r²SCAN predicts that an antimony-on-selenium substitution in RbLiZnSe2 (I-4m2, tetragonal) (1 in 18) has a net spin moment of the cell of 1 μB and a largest spin moment on one atom of 0.345 μB. optPBE-vdW gives a hafnium-on-tantalum substitution in K2TaNbO6 (Cm, monoclinic) (1 in 4) (remark: doubtful) a net spin moment of the cell of 0.329 μB and a largest spin moment on one atom of 0.021 μB. LDA predicts that As substituting for S (site 2 of 3) in P2S5 (C2/c) (1 in 40) has a net spin moment of the cell of 1 μB and a largest spin moment on one atom of 0.489 μB. GGA-PBEsol predicts that a neutral vacant arsenic site (site 3 of 4) in Al3PAs2 (Pm, monoclinic) (48-atom cell) (remark: doubtful) has a net spin moment of the cell of 0.500 μB and a largest spin moment on one atom of 0.065 μB. TPSSh predicts that silver on a lattice site (site 2 of 3) in open-framework Si (Si24) (1 in 36) (remark: doubtful) has a net spin moment of the cell of 0.500 μB and a largest spin moment on one atom of 0.057 μB. r²SCAN predicts that a neutral vacant zinc site in MgCdZnSe3 (P3m1, trigonal) (54-atom cell) (remark: doubtful: the moment doesn't fit the electron count, so bands are partly filled on this k-mesh) has a net spin moment of the cell of 1.209 μB and a largest spin moment on one atom of 0.184 μB. r²SCAN predicts that an iron-on-indium substitution (site 3 of 6) in In3PAs2 (Pm, monoclinic) (16.7% Fe) (remark: doubtful: the moment doesn't fit the electron count, so bands are partly filled on this k-mesh) has a net spin moment of the cell of 4.138 μB and a largest spin moment on one atom of 3.414 μB. GGA-PBEsol gives a copper-on-magnesium substitution (4-fold site) in Mg2Ge3O8 (P63mc, hexagonal) (1 in 4) a net spin moment of the cell of 1 μB and a largest spin moment on one atom of 0.590 μB. TASK predicts that a gold-on-magnesium substitution in chalcopyrite MgSiP2 (I-42d, tetragonal) (1 in 16) has a net spin moment of the cell of 0.987 μB and a largest spin moment on one atom of 0.191 μB. MS-PBEl gives a neutral antimony-on-gallium antisite (site 6 of 7) in Ga7As2Sb5 (Cm, monoclinic) (42-atom cell) (remark: doubtful) a net spin moment of the cell of 0.125 μB and a largest spin moment on one atom of 0.019 μB. r2SCAN+D3(BJ) gives Ti substituting for Bi (site 2 of 3) in Bi3InSe6 (Cm) (1 in 9) a net spin moment of the cell of 1 μB and a largest spin moment on one atom of 0.905 μB. GGA-PBEsol gives a neutral zinc-on-vanadium antisite (7-fold site) in ZnV2O6 (Amm2, orthorhombic) (36-atom cell) (remark: doubtful: the moment doesn't fit the electron count, so bands are partly filled on this k-mesh) a net spin moment of the cell of 2.752 μB and a largest spin moment on one atom of 1.285 μB. MS0 gives a neutral silver-on-aluminum antisite (site 1 of 2) in LiAgAl2Se4 (I-4, tetragonal) (32-atom cell) a net spin moment of the cell of 1.999 μB and a largest spin moment on one atom of 0.241 μB. GGA-PBEsol gives a neutral H vacancy (site 2 of 3) in LiH3Se2O6 (P1) (72-atom cell) (remark: doubtful: it relaxed to a cell whose proportions differ from the given one's by over 8%) a net spin moment of the cell of 1 μB and a largest spin moment on one atom of 0.276 μB. r2SCAN+rVV10 predicts that a neutral Se vacancy (3-fold site) in CaCr2Se4 (P2/m) (28-atom cell) has a net spin moment of the cell of 26 μB and a largest spin moment on one atom of 3.485 μB. HSE gives a platinum-on-lead substitution in rock-salt PbSe (1 in 16) (remark: doubtful) a net spin moment of the cell of 2 μB and a largest spin moment on one atom of 0.939 μB. r²SCAN predicts that a titanium-on-vanadium substitution (site 1 of 2) in HfV2MoO6 (R3, rhombohedral) (1 in 8) (remark: doubtful) has a net spin moment of the cell of 7 μB and a largest spin moment on one atom of 2.291 μB. HSE predicts that a germanium-on-gallium substitution (site 2 of 2) in In5Ga2P7 (R3m, rhombohedral) (1 in 6) (remark: doubtful) has a net spin moment of the cell of 0.500 μB and a largest spin moment on one atom of 0.059 μB. r2SCAN+rVV10 gives a boron-on-carbon substitution (site 1 of 2) in RuC4O4 (Ibam, orthorhombic) (1 in 16) (remark: doubtful: the moment doesn't fit the electron count, so bands are partly filled on this k-mesh) a net spin moment of the cell of 0.535 μB and a largest spin moment on one atom of 0.011 μB. LDA predicts that a neutral vacant iodine site (site 3 of 3) in BaPb2I6 (R-3m, rhombohedral) (36-atom cell) (remark: doubtful: the moment doesn't fit the electron count, so bands are partly filled on this k-mesh) has a net spin moment of the cell of 0.554 μB and a largest spin moment on one atom of 0.021 μB. r2SCAN+D3(BJ) gives an antimony-on-selenium substitution (next to 3 W) in WMoS2Se2 (P3m1, trigonal) (12.5% Sb) (remark: doubtful: the moment doesn't fit the electron count, so bands are partly filled on this k-mesh) a net spin moment of the cell of 0.875 μB and a largest spin moment on one atom of 0.101 μB. r²SCAN predicts that Fe substituting for Zn in KLiZnO2 (C2/m) (1 in 6) has a net spin moment of the cell of 4 μB and a largest spin moment on one atom of 3.263 μB. r2SCAN+D3(BJ)-ATM predicts that a nitrogen-on-oxygen substitution (5-fold site) in Sr2ZnTeO6 (C2/m, monoclinic) (1 in 24) has a net spin moment of the cell of 1 μB and a largest spin moment on one atom of 0.681 μB. r2SCAN+D3(BJ) predicts that a neutral vacant nitrogen site in In4NP3 (Pmm2, orthorhombic) (32-atom cell) (remark: doubtful: the moment doesn't fit the electron count, so bands are partly filled on this k-mesh) has a net spin moment of the cell of 0.852 μB and a largest spin moment on one atom of 0.047 μB. r2SCAN+rVV10 gives a neutral vacant sodium site (site 3 of 4) in Na4CoO4 (P-1, triclinic) (36-atom cell) (remark: not the ground state) a net spin moment of the cell of 19 μB and a largest spin moment on one atom of 3.072 μB. BEEF-vdW gives a mercury-on-gallium substitution (site 2 of 4) in Ga2SeS (P-6m2, hexagonal) (1 in 24) (remark: doubtful) a net spin moment of the cell of 0.123 μB and a largest spin moment on one atom of 0.013 μB. optB88-vdW gives a germanium-on-aluminum substitution in CoAl2S4 (I41/amd, tetragonal) (1 in 8) (remark: not the ground state) a net spin moment of the cell of 11 μB and a largest spin moment on one atom of 2.231 μB. TASK gives an iridium-on-hafnium substitution in tetragonal perovskite SrHfO3 (1 in 8) a net spin moment of the cell of 1.002 μB and a largest spin moment on one atom of 0.702 μB. r2SCAN+rVV10 predicts that a potassium-on-strontium substitution in BaSrNCl (R3m, rhombohedral) (1 in 7) has a net spin moment of the cell of 1 μB and a largest spin moment on one atom of 0.269 μB. HSE predicts that a sodium-on-magnesium substitution (5-fold site) in Mg3BN3 (P4/mmm, tetragonal) (1 in 24) (remark: doubtful) has a net spin moment of the cell of 0.986 μB. AM05 gives a neutral hydrogen interstitial in CsH4AlO2F4 (C2/c, monoclinic) (24-atom cell) a net spin moment of the cell of 1 μB. r²SCAN predicts that a silicon-on-boron substitution in LiBC4N4 (P-43m, cubic) (1 in 4) has a net spin moment of the cell of 1 μB and a largest spin moment on one atom of 0.052 μB.